DFT results

Calculations on the (101) surface plane of tetragonal PdTa₅ (space group #123) (film 12.4 angstroms in thickness) with HSE06 hybrid DFT yield a computed bandgap of 0.00 eV.

Calculations on the (001) surface plane of orthorhombic Ga₆PdRu₅ (space group #71) (film 6.4 angstroms in thickness) with GGA-PBEsol yield a surface energy γ of 1.97 J/m².